Crystal & System & Method & Remark & Silicon 2p binding energy minus its average over the interior of the Si layer [eV] & Initial-state ΔBE(Si 2p) vs. mean line in the Si interior [eV] & Core-hole screening contribution to the Si 2p shift with respect to the average line inside the elemental silicon [eV] \\
\hline
model of the nitrided Si(110)–SiO₂ interface & Si atom (bonded to 2 O at 1.62 Å and 2 N at 1.74 to 1.77 Å; 2.1 Å into the amorphous SiO2 from the interface) in a stack & PBEsol ΔSCF on HSE06 geometries & atoms' shifts narrowly missed their lab check; one small model of the interface; the frozen core made Si's shifts 12% too large in test molecules; includes this model's interface dipole & 2.89 & 1.25 & 1.64 \\